DFT-PBEsol predicts that a free-standing wire, 0.73 nm across and running along [100], of cobalt metal (space group Fm-3m) (14 atoms/cell) has an average relaxation-induced bond strain with respect to the ideal as-cut geometry of -2.5 % and a maximum transverse internuclear separation d_max in the wire of 6.0 angstrom.
DFT (r2SCAN) gives a free-standing wire, 0.6 nm across and running along [111], of molybdenum (space group Im-3m) (5 atoms/cell) an average relaxation-induced bond strain with respect to the ideal as-cut geometry of -5.0 % and a maximum transverse internuclear separation d_max in the wire of 4.6 angstrom.
DFT (r2SCAN) gives a free-standing wire, 0.45 nm across and running along [0001], of dipalladium silicide (space group P-62m) (wire stoichiometry Pd2Si2, 4 atoms in the 1D unit cell) (remark: partly reconstructed from the ideal cut) an average relaxation-induced bond strain with respect to the ideal as-cut geometry of 0.8 % and a maximum transverse internuclear separation d_max in the wire of 3.1 angstrom.
DFT (r2SCAN) predicts that a free-standing 0.77 nm diameter [001] nanowire of WSi2 (space group I4/mmm) (27 atoms per repeat, as W9Si18) (remark: magnetic here, unlike the bulk, perhaps spuriously; not relaxed again in its lowest spin state) has an average relaxation-induced bond strain with respect to the ideal as-cut geometry of -1.3 % and a maximum transverse internuclear separation d_max in the wire of 6.3 angstrom.
DFT (r2SCAN) gives a free-standing 0.55 nm diameter [001] nanowire of TiSi2 (space group Cmcm) (6 atoms per repeat, as Ti2Si4) (remark: magnetic here, unlike the bulk, perhaps spuriously) an average relaxation-induced bond strain with respect to the ideal as-cut geometry of -0.6 % and a maximum transverse internuclear separation d_max in the wire of 4.1 angstrom.
DFT (r2SCAN) predicts that a free-standing wire, 0.63 nm across and running along [2-1-10], of osmium (space group P63/mmc) (6 atoms/cell) has an average relaxation-induced bond strain with respect to the ideal as-cut geometry of -3.7 % and a maximum transverse internuclear separation d_max in the wire of 4.6 angstrom.
DFT (r2SCAN) gives a free-standing 0.65 nm diameter [2-1-10] nanowire of VSi2 (space group P6222) (12 atoms per repeat, as V4Si8) (remark: partly reconstructed from the ideal cut; magnetic here, unlike the bulk, perhaps spuriously) an average relaxation-induced bond strain with respect to the ideal as-cut geometry of 3.3 % and a maximum transverse internuclear separation d_max in the wire of 5.6 angstrom.
DFT (r2SCAN) gives a free-standing 1.07 nm diameter [110] nanowire of RhSi (space group P213) (46 atoms per repeat, as Rh23Si23) an average relaxation-induced bond strain with respect to the ideal as-cut geometry of -1.5 % and a maximum transverse internuclear separation d_max in the wire of 10.1 angstrom.
DFT (r2SCAN) gives a free-standing wire, 1.08 nm across and running along [100], of cobalt monosilicide (space group P213) (wire stoichiometry Co19Si19, 38 atoms in the 1D unit cell) (remark: magnetic here, unlike the bulk, perhaps spuriously) an average relaxation-induced bond strain with respect to the ideal as-cut geometry of -0.7 % and a maximum transverse internuclear separation d_max in the wire of 10.2 angstrom.
DFT (r2SCAN) predicts that a free-standing 0.48 nm diameter [111] nanowire of TiN (space group Fm-3m) (14 atoms per repeat, as Ti7N7) (remark: magnetic here, unlike the bulk, perhaps spuriously) has an average relaxation-induced bond strain with respect to the ideal as-cut geometry of -6.8 % and a maximum transverse internuclear separation d_max in the wire of 3.2 angstrom.
DFT (r2SCAN) gives a free-standing wire, 0.8 nm across and running along [100], of scandium trialuminide (space group Pm-3m) (wire stoichiometry Al9Sc3, 12 atoms in the 1D unit cell) an average relaxation-induced bond strain with respect to the ideal as-cut geometry of -1.2 % and a maximum transverse internuclear separation d_max in the wire of 6.4 angstrom.
DFT (r2SCAN) gives a free-standing wire, 1.33 nm across and running along [111], of ruthenium monoaluminide (space group Pm-3m) (wire stoichiometry Al27Ru27, 54 atoms in the 1D unit cell) (remark: magnetic here, unlike the bulk, perhaps spuriously) an average relaxation-induced bond strain with respect to the ideal as-cut geometry of -1.0 % and a maximum transverse internuclear separation d_max in the wire of 11.9 angstrom.
DFT (r2SCAN) predicts that a free-standing 0.81 nm diameter [110] nanowire of Rh (space group Fm-3m) (10 atoms per repeat) (remark: magnetic here, unlike the bulk, perhaps spuriously) has an average relaxation-induced bond strain with respect to the ideal as-cut geometry of -1.5 % and a maximum transverse internuclear separation d_max in the wire of 6.8 angstrom.